Simulation summary

Q: What does r2SCAN+U give for MgMnB₂O₅ in P-1?
A: The ΔHf is -2.7 eV per atom.